{"compound": "monoclinic ordered CdSiAs0.5P1.5", "space_group": "C2, monoclinic", "method": "r²SCAN", "magnetization M [μ_B/atom]": 0.00}
{"compound": "cubic Ni3Th3Sb4", "space_group": "I-43d, cubic", "method": "HSE06+D3", "magnetization M [μ_B/atom]": 0.00}
{"compound": "tetragonal Pt2LaSi2", "space_group": "I4/mmm, tetragonal", "method": "r²SCAN", "magnetization M [μ_B/atom]": 0.00}
{"compound": "Tl2Cu2Hf3Se8", "space_group": "C2/m", "method": "r²SCAN", "magnetization M [μ_B/atom]": 0.00}
{"compound": "cubic CuMg3Sc4", "space_group": "Im-3m, cubic", "method": "r²SCAN", "magnetization M [μ_B/atom]": 0.00}
{"compound": "tetragonal Cu4TlSe3", "space_group": "P4/mmm, tetragonal", "method": "r2SCAN+rVV10", "magnetization M [μ_B/atom]": 0.00}
{"compound": "orthorhombic ErSeBr", "space_group": "Pmmn, orthorhombic", "method": "optB86b-vdW", "remark": "4f moments left out", "magnetization M [μ_B/atom]": 0.00}
{"compound": "monoclinic SnCdAg2SeS3", "space_group": "Cm, monoclinic", "method": "r2SCAN+rVV10", "magnetization M [μ_B/atom]": 0.00}